Simulation summary

r²SCAN predicts that the (0 0 1) face of W$_2$ZnSrNa$_8$N$_8$ (space group C2) has an ionisation energy of 1.8 eV. r²SCAN gives the (0 0 1) face of Zn$_3$LaAs$_3$ (space group C2/m) a γ$_{surf}$ of 0.2 J/m2. r2SCAN+rVV10 gives indium sesquiselenide (space group P31m) an energy of exfoliation of 37.9 meV/Å² and an E$_{exf}$ (no vdW term) of 21.6 meV/Å². r²SCAN predicts that Ni$_5$TiTe$_2$ (space group I4/mmm) (non-spin-polarized) has a volume per atom of 17 A^3/atom. r2SCAN+rVV10 predicts that the (1 1 1) face of WVNaRb$_4$O$_4$F$_8$ (space group Cm) has a γ$_{surf}$ of 0.4 J/m2. r2SCAN+rVV10 gives ScMgNaGe$_2$Se$_6$ (space group P312) a shear elastic modulus of 19 GPa and a Young's modulus of elasticity of 46 GPa. r2SCAN+rVV10 gives RhCsTe$_2$ (space group R$\bar{3}$m) a theoretical density of 6.71 g cm⁻³, an energy relative to competing phases of 33 meV per atom and a cohesive energy E$_c$ of 3.63 eV atom⁻¹. r²SCAN gives Al$_5$Ge (space group Cmmm) a bulk modulus B$_0$ of 85 GPa. r²SCAN predicts that AlNiIO$_6$ (space group P4$_2$nm) has a largest atomic magnetic moment of 1.64 μB, a magnetization of 0.00 T and an energetic preference for ferromagnetism over the lowest-lying alternative ordering of -12 meV per magnetic atom. r²SCAN gives the (11$\bar{2}$0) face of dinickel germanide (space group P6$_3$/mmc) (non-spin-polarized) a work function Φ of 4.9 eV. r²SCAN gives Ba$_4$GeO$_3$ (space group P2$_1$/m) a volume per atom of 24 A^3/atom. HSE06 gives Al$_5$La$_3$O$_{12}$ (space group Ia$\bar{3}$d) a volume per atom of 12 A^3/atom.